Calculated properties

| Crystal | Symmetry | System | experiment | Functional | Formation energy from the elements [eV atom⁻¹] |
|---|---|---|---|---|---|
| pyrite-type RuS₂ | Pa3̄, No. 205 | - | formation enthalpy -47.7 kcal/mol, or -0.689 eV/atom (laurite) | r2SCAN | -0.70 |
| shandite Sn₂Co₃S₂ | - | - | - | r2SCAN | -0.29 |
| SnAuNi | Pnma, No. 62 | - | - | r2SCAN | -0.15 |
| Au2ZrAl | Fm-3m | - | - | r2SCAN | -0.58 |
| ZnTi₂Ge₃ | Amm2, No. 38 | - | - | r2SCAN | -0.40 |
| Mo₂TaTi₂ | R3̄m, No. 166 | - | - | r2SCAN+rVV10 | -0.13 |
| Pt₆La₅ | Cmmm, No. 65 | - | - | r2SCAN | -1.23 |
| ordered CdTe₀.₂₅Se₀.₇₅ | Pmm2, No. 25 | - | - | r2SCAN+rVV10 | -0.67 |
| CeBa₂Li₂O₅ | C2/m, No. 12 | - | - | HSE06 | -2.68 |
| InTaSe2 | P-6m2 | - | - | r2SCAN | -0.75 |
| MoP4 | C2/c | - | - | r2SCAN | -0.39 |
| Fe₄YGe₂ | P4₂/mnm, No. 136 | spin-unpolarized | - | r2SCAN | 0.09 |
| AlNi₂Ca | Pmma, No. 51 | - | - | r2SCAN+rVV10 | -0.28 |
| ErNbSi | P4/nmm | - | - | r2SCAN | -0.72 |
| Pt₂YB | P6₂22, No. 180 | - | - | r2SCAN | -1.10 |
| Au₄Ta | I4/m, No. 87 | - | - | r2SCAN | 0.02 |
| Mn2Fe3Ge | P2/c | - | - | r2SCAN | 0.06 |
| HfRuP | P-62m | - | - | r2SCAN | -1.15 |
| CuTaS3 | Pnma | - | - | r2SCAN+rVV10 | -0.92 |
| Fe8Co2Ge | C2/m | - | - | r2SCAN | -0.07 |
| half-Heusler RhThSb | - | - | - | r2SCAN | -1.18 |
| AgSrF₄ | I4/mcm, No. 140 | - | - | r2SCAN | -2.81 |
| W₁₃Ta₃ | Pm3̄m, No. 221 | - | - | r2SCAN | -0.07 |
| V₂Y₂O₇ | Fd3̄m, No. 227 | - | - | r2SCAN | -3.25 |